r2SCAN molecular dynamics run on clean Cu(111) surface after addition of 9.1 F/nm², recoil ejection of CuF from the surface, kick along the outward normal to the group CuF as a whole with ligands that it shared with its neighbours, which has 9 Cu-Cu, 1 Cu-F and 2 F-Cu bonds to the surface and whose Cu lies 1.33 Å below the highest atom, 0.66 nm² cell at 0 K, one trajectory after a recoil of 6.213 eV (remark: may be off, as the trajectory didn't conserve energy well) finished: sum of the sphere-projected local magnetic moments on the CuF at 138.24 fs = 0.00 μ_B, sum of the sphere-projected local magnetic moments on the CuF at 172.67 fs = 0.00 μ_B